{"formula": "wurtzite AlN", "sg": "P63mc", "case": "B on Al's site next to a vacancy of N, charge 0, spin 1/2, about Cs symmetry, nucleus: Al with 4 N at 1.88 to 1.91 Å, 2.87 Å from the atom with the most spin, mean of 2 alike, the higher in isotropic coupling's size of 2 such", "xc": "HSE06", "remark": "the isotropic part lacks core polarization", "principal ²⁷Al hyperfine coupling of smallest magnitude [MHz]": 36.8, "intermediate-magnitude principal value of the ²⁷Al hyperfine tensor [MHz]": 36.9, "²⁷Al principal hyperfine constant Aii (largest in magnitude) [MHz]": 43.1}